DFT results

HSE predicts that V₄Pt in #166 has a density of states within about 0.2 eV of the Fermi energy of 0.569 states/eV per atom.
r²SCAN+D3(BJ) gives Sc₂N in #166 a density of states within about 0.2 eV of the Fermi energy of 0.757 states/eV per atom.
GGA-PBEsol gives NaRhF₆ in #148 (-2.4% (0001) biaxial strain, out-of-plane dimension fixed) a density of states within about 0.2 eV of the Fermi energy of 0.894 states/eV per atom, a spin polarisation of the electronic states near the Fermi level of -100 %, a maximum local spin moment of 1.031 μ_B, an energy difference ΔE with respect to the unstrained lattice of 0.428 meV per atom and a direction-averaged in-plane stress σip (positive for tension) of -0.300 GPa.
HSE predicts that Sc₂TiSnN in #123 (remark: doubtful: a missing or small moment may come from starting with too little spin, or none) has a density of states within about 0.2 eV of the Fermi energy of 0.721 states/eV per atom.
r²SCAN gives SrCa in #166 (keeping the BaCa lattice) a density of states within about 0.2 eV of the Fermi energy of 1.280 states/eV per atom, a Fermi-surface average of vF of 4.056 10⁵ m/s, a free-carrier plasma energy averaged over all directions of 4.123 eV, a ħω_p,ab of 4.173 eV, a c-axis Drude plasma frequency of 4.019 eV and an orientation-averaged ρλ product of 14.02 10⁻¹⁶ Ω m².
HLE17 gives In3Al2N3Sb2 in R3m a density of states within about 0.2 eV of the Fermi energy of 0.169 states/eV per atom.
optB86b-vdW gives SrCaIr₂Fe₂Si₄ in #21 a density of states within about 0.2 eV of the Fermi energy of 0.621 states/eV per atom.
r²SCAN gives Ca₂LaLu in #99 a density of states within about 0.2 eV of the Fermi energy of 1.223 states/eV per atom, a Fermi-surface average of vF of 1.603 10⁵ m/s, a free-carrier plasma energy averaged over all directions of 1.916 eV, a ħω_p,ab of 1.977 eV, a c-axis Drude plasma frequency of 1.787 eV and an orientation-averaged ρλ product of 34.10 10⁻¹⁶ Ω m².
PBEsol+SOC predicts that Sm₃CoSn in #221 (keeping the La₃CoSn lattice) (remark: doubtful) has a density of states within about 0.2 eV of the Fermi energy of 5.529 states/eV per atom, a maximum local spin moment of 5.436 μ_B and a maximum absolute local orbital moment of 1.827 μ_B.
HSE predicts that TaWIr₆ in #123 has a density of states within about 0.2 eV of the Fermi energy of 0.317 states/eV per atom.
DFT-LDA predicts that LaY2HfO in P4/mmm has a density of states within about 0.2 eV of the Fermi energy of 0.921 states/eV per atom.
GGA-PBEsol gives TiTaSb in #139 a density of states within about 0.2 eV of the Fermi energy of 0.624 states/eV per atom, a G_Hill of 36.94 GPa, a Hill-averaged Young's modulus of 101.8 GPa, a second-order elastic constant C11 of 157.0 GPa, a second-order elastic constant C12 of 145.8 GPa and a second-order elastic constant C13 of 93.37 GPa.
HSE gives V₂In in #139 (uniaxial strain ε = -1.5% along [001]) a density of states within about 0.2 eV of the Fermi energy of 0.438 states/eV per atom, a Fermi-surface average of vF of 5.447 10⁵ m/s, an energy difference ΔE with respect to the unstrained lattice of 2.006 meV per atom and a uniaxial stress (tension positive) of -2.769 GPa.
GGA-PBEsol predicts that Ge₅Sn₃ in #115 has a density of states within about 0.2 eV of the Fermi energy of 0.118 states/eV per atom.
r²SCAN+D3(BJ)-ATM predicts that RbReCl₆ in #148 (keeping the CsReCl₆ lattice) has a density of states within about 0.2 eV of the Fermi energy of 0.532 states/eV per atom, a spin polarisation of the electronic states near the Fermi level of 100 % and a maximum local spin moment of 1.416 μ_B.
DFT-LDA gives Ta₂VSi₂C₅ in #156 a density of states within about 0.2 eV of the Fermi energy of 0.429 states/eV per atom.